First-principles data

| formula | theory | remark | result |
|---|---|---|---|
| P42/mnm IrO2(100) on Fm-3m Ni(110) | r2SCAN+rVV10 | - | W_sep 3.01 J m⁻²; closest atomic contact across the interface 1.82 Å; ΔΦ (IrO2 relative to Ni) 1.71 eV |
| Zr(10-10) on CaCN2(01-12) | r2SCAN+rVV10 | this method failed a lab check: work of separation | W_sep 1.22 J m⁻² |
| I4/mmm MoSi2(110) on F-43m ZnSe(110) | r2SCAN+rVV10 | this method failed a lab check: work of separation | W_sep 0.977 J m⁻² |
| GdNbO4(22-1) on CaMg2As2(0001), fit 2 | r2SCAN+rVV10 | - | W_sep 0.952 J m⁻²; closest atomic contact across the interface 1.90 Å; interface dipole Δ 0.346 eV |
| CdP2(010)/ZrSe2(0001) heterostructure | r2SCAN+rVV10 with HSE06 band edges | - | valence band step from ZrSe2 to CdP2 0.341 eV; conduction band step from ZrSe2 to CdP2 1.61 eV |
| I4/mcm CuAl2(211) on Cm ScAl3N4(010) [wurtzite (11-20)] | r2SCAN+rVV10 with HSE06 band edges | this method failed a lab check: a barrier's change between two metals on one substrate | E_c − E_F at the interface 2.04 eV; E_F − E_v at the interface 3.00 eV |
| Pb2OClF(001)/Li2O(111) heterostructure | r2SCAN+rVV10 with HSE06 band edges | - | valence band step from Li2O to Pb2OClF -1.62 eV; conduction band step from Li2O to Pb2OClF -4.95 eV |
| BaNbO3(100) on CaSe(100) | r2SCAN+rVV10 | this method failed a lab check: work of separation | W_sep 1.55 J m⁻² |